Computed values

Compound  Symmetry  Case  Functional  Result  lab value
In3ScN4  P-43m  -  PBEsol  wavenumber of the lowest-lying optical phonon at the Brillouin zone centre (negative if imaginary) 114.8 cm^-1; n_e − n_o 0.000  -
Hg2SSe  P3m1  uniaxial [0001] strain of +1%  PBEsol  wavenumber of the lowest-lying optical phonon at the Brillouin zone centre (negative if imaginary) 21.64 cm^-1  -
rutile MgF2  P42/mnm  +1% biaxial strain in the (001) plane  PBE  wavenumber of the lowest-lying optical phonon at the Brillouin zone centre (negative if imaginary) 97.11 cm^-1; one-third of the trace of the high-frequency dielectric tensor 1.967; zero-frequency electronic refractive index (directional average) 1.403; n_e − n_o 0.010  unstrained MgF2 (P42/mnm): refractive index 1.378 (at 1000 nm, Kodak Irtran 1), size of the birefringence 0.012 (single crystal, green light, optically positive); unstrained MgF2 (rutile, P42/mnm): electronic permittivity 1.9
ZnNaP  P4/nmm  uniaxial [001] strain of +3%  PBEsol  wavenumber of the lowest-lying optical phonon at the Brillouin zone centre (negative if imaginary) 109.8 cm^-1  -
Al6Cu2Ru  I4/mmm  -  MACE-MPA-0 (machine-learned potential)  wavenumber of the lowest-lying optical phonon at the Brillouin zone centre (negative if imaginary) 100.1 cm^-1  -
GeZr2O6  C222  -  SevenNet-0 (machine-learned potential)  wavenumber of the lowest-lying optical phonon at the Brillouin zone centre (negative if imaginary) 39.99 cm^-1  -
InWO3  Pm-3m  -1.5% uniaxial strain along [001]  PBEsol  wavenumber of the lowest-lying optical phonon at the Brillouin zone centre (negative if imaginary) 96.71 cm^-1  -
ZnCdS2  P3m1  under biaxial strain of +4.5% in the (0001) plane  PBE  wavenumber of the lowest-lying optical phonon at the Brillouin zone centre (negative if imaginary) 39.60 cm^-1  -
MoVTaP3  P-6  -  PET-OMAD-S (machine-learned potential)  wavenumber of the lowest-lying optical phonon at the Brillouin zone centre (negative if imaginary) 169.5 cm^-1  -
BiSbI6  -  sheet, in-plane ε_xx = ε_yy = +1.6%  PBEsol  wavenumber of the lowest-lying optical phonon at the Brillouin zone centre (negative if imaginary) 23.88 cm^-1  -
L12 PtFe3  Pm-3m  under biaxial strain of -1% in the (001) plane  CHGNet 0.3.0 (machine-learned potential)  wavenumber of the lowest-lying optical phonon at the Brillouin zone centre (negative if imaginary) -60.02 cm^-1  -
SnS2  Fd-3m  +2% uniaxial strain along [110]  PBEsol  wavenumber of the lowest-lying optical phonon at the Brillouin zone centre (negative if imaginary) 57.02 cm^-1  -